Q: What does ωB97X-D3(BJ) give for gaseous Co(MeCp)H (name: hydrido(methylcyclopentadienyl)cobalt)?
A: The zero-point energy correction is 3.203 eV.

Task: estimate the HSE result for S at the O position (SO) in baddeleyite (zirconium(IV) oxide) (on the O site with 3 Zr neighbours at a mean 2.09 Å, net spin 0 μB at charge +6 and 1 μB at charge +5, in a metastable form at charge +6) (remark: it has rearranged away from the named sites; one charge is never the lowest (negative U); an unsure charge correction; one vibration describes it poorly; such values missed their lab check).
Answer: Huang–Rhys factor in charge state +6, starting from the geometry of charge state +5 79, effective phonon frequency ħΩ for charge state +6 in the +6/+5 configuration coordinate diagram 38 meV, Huang–Rhys factor in charge state +5, starting from the geometry of charge state +6 51 and effective phonon frequency ħΩ for charge state +5 in the +6/+5 configuration coordinate diagram 41 meV

Q: What does r²SCAN-D4//ωB97X-D3(BJ) give for gaseous GaHFCl (name: chlorofluorohydridogallium) (remark: not checked against measurements)?
A: The first adiabatic ionization energy is 11.43 eV, the electron affinity E(optimized neutral) − E(optimized anion) is 1.25 eV and the anion vertical detachment energy is 2.42 eV.

Task: estimate the r²SCAN+rVV10 result for a free-standing (011) film of 8 cation layers cut from monoclinic (P21/c) HfO2 (with 3 NH3 taken up on each face per 37 Å² cell) (remark: not checked against measurements; sensitive to the arrangement of H).
Answer: interlayer spacing between cation layers 1 and 2 (numbered from the surface with the higher vacuum level) 1.479 Å, interlayer spacing between cation layers 2 and 3 (numbered from the surface with the higher vacuum level) 2.162 Å, interlayer spacing between cation layers 3 and 4 (numbered from the surface with the higher vacuum level) 1.519 Å, interlayer spacing between cation layers 4 and 5 (numbered from the surface with the higher vacuum level) 2.149 Å, interlayer spacing between cation layers 5 and 6 (numbered from the surface with the higher vacuum level) 1.523 Å and interlayer spacing between cation layers 6 and 7 (numbered from the surface with the higher vacuum level) 2.150 Å

Task: estimate the PBE0-D3(BJ)/SMD//B3LYP-D4 result for aqueous-phase Si–N bond cleavage by H2O, aided by F⁻, in the SiN_x model cluster Si(NHSiH3)2F-NHSiH3 (3 further explicit waters, etchant at 1 mol/L, associative path) (remark: this method missed its lab check).
Answer: relative Gibbs energy of the pre-reactive complex (25 °C, separated reactants as zero) 23.6 kJ mol⁻¹, activation free energy ΔG‡ from the isolated reactants to TS1 at 25 °C (H transfer with formation of the Si-O bond) 66.1 kJ mol⁻¹, Gibbs free energy of the first intermediate (adduct) relative to the separated reactants at 25 °C 42.8 kJ mol⁻¹, Gibbs free energy of TS2 (2 H transfers) relative to the separated reactants at 25 °C 53.6 kJ mol⁻¹, Gibbs free energy change from the separated reactants to the second intermediate, an adduct, at 25 °C 22.6 kJ mol⁻¹ and G_rel of the product complex (25 °C, reference: infinitely separated reactants) -8.0 kJ mol⁻¹

Q: What does r²SCAN-D4/SMD//B3LYP-D4 give for the aqueous cleavage of the Si-H bond of Si-H on the dimer of a nine-atom cage cut from Si(100) and capped with H (a cluster model of silicon) by OH⁻ (3 further explicit waters, etchant at 1 mol/L, associative path) (remark: this method missed its lab check; the change with temperature is unreliable)?
A: The log10 of the pseudo-first-order Eyring rate constant per bond in s⁻¹ at 80 °C and 1 mol/L etchant is 1.5.

Task: estimate the transition-state theory on HSE06-D3(BJ)//r²SCAN+rVV10 with a ωB97M-V cluster correction result for the reaction Si2H6(g) → SiH3* + SiH3* (dissociative adsorption) at the two atoms of one dimer (bare Ge and bare Ge) on Si0.75Ge0.25(001)-(2×1) with H background coverage around the reaction site, fully strained to Si (−1.0%) (2.36 nm² cell) (remark: r2SCAN+rVV10 missed its lab check on barriers; one random arrangement of the alloy).
Answer: log10 of the number of barrier crossings per second per free site from the gas at 1 Torr, 400 °C 2.3, log10 of the number of barrier crossings per second per free site from the gas at 1 Torr, 600 °C 2.2, log10 of the number of barrier crossings per second per free site from the gas at 1 Torr, 800 °C 2.1, log10 of the number of barrier crossings per second per free site from the gas at 1 Torr, 1000 °C 2.1, log10 of the rate constant in s⁻¹ from the adsorbed state at 400 °C 9.0 and log10 of the rate constant in s⁻¹ from the adsorbed state at 600 °C 9.6

Q: What does ωB97M-V/C-PCM//B3LYP-D4 give for bond-breaking attack by aqueous HF, with H3O⁺ present, on the Ti–O bond of the Ti-silicate model cluster Ti(OH)3–OSi(OH)3 (3 further explicit waters, etchant at 1 mol/L, its parts already together, a path on which the metal first binds the new group) (remark: this method missed its lab check; includes the metal's uptake of water; the metal may hold too few waters; forms with a further bridge, which can be much lower, were left out)?
A: The relative Gibbs energy of the pre-reactive complex (25 °C, separated reactants as zero) is -15.3 kJ mol⁻¹, the Gibbs energy change at 25 °C from the separated reactants to the first intermediate (bond uncleaved, metal bearing a new group other than water) is -59.6 kJ mol⁻¹, the Gibbs free energy change from the isolated reactants to the second transition state (hydrogen transfer) at 25 °C is -26.6 kJ mol⁻¹, the Gibbs free energy of the second intermediate (bond intact, new non-water ligand on the metal) relative to the separated reactants at 25 °C is -31.9 kJ mol⁻¹, the Gibbs free energy of TS3 (Ti-O bond cleavage) relative to the separated reactants at 25 °C is -23.7 kJ mol⁻¹ and the G_rel of the product complex (25 °C, reference: infinitely separated reactants) is -25.8 kJ mol⁻¹.

Task: estimate the RPBE//r²SCAN+rVV10 result for the etch step (*O)3Si(OH) + HF(g) + NH3(g) → (*O)3SiF + H2O(g) + NH3(g) (HF replacing OH, with NH3 as the proton's relay) on OH-covered amorphous SiO2 (4.1 nm⁻²) (at a site where one Si atom starts bonded to O at 1.60, O at 1.63, O at 1.64, O at 1.64 Å, 1.45 nm² cell) (remark: r2SCAN+rVV10 missed its lab check on barriers; a higher saddle may lie on the way; one patch of a glass that a learned potential made; one site of one small amorphous model; the surface is metastable, as it has a lower form).
Answer: energy barrier from the adsorbed state 0.97 eV, energy of the transition state relative to the isolated reactants -0.23 eV, activation energy of the reverse reaction, measured from an intermediate 0.04 eV and overall barrier including desorption (largest rise from any state to a later one) 1.23 eV

Task: estimate the RPBE//rev-vdW-DF2 result for the reaction Al(N(CH3)2)Br* → AlBr* + N(CH3)2* on Al-terminated Al3Ti(110) (remark: this method puts whole depositions too far uphill).
Answer: energy of reaction with all species adsorbed separately 0.37 eV

Task: estimate the rev-vdW-DF2 result for substrate-free 1L-GaS with one adsorbed Ti atom (remark: such values missed their lab check).
Answer: double donor level (+/2+) above E_v 0.05 eV, double donor level (+/2+) below E_c 2.38 eV, vacuum-referenced (+2/+1) charge transition level -6.40 eV, donor level (0/+) above E_v 0.28 eV, donor level (0/+) below E_c 2.15 eV and vacuum-referenced (+1/0) charge transition level -6.17 eV

Task: estimate the LAK on r²SCAN geometries result for an In atom (bonded to 5 O at 2.07 to 2.16 Å) in amorphous In-Ga-Zn oxide (In:Ga:Zn = 3:1:2) (defect-free, quenched sample 3) (remark: such values missed their lab check, which had only other elements; a learned potential made the glass).
Answer: QCC C_Q for In-115 164 MHz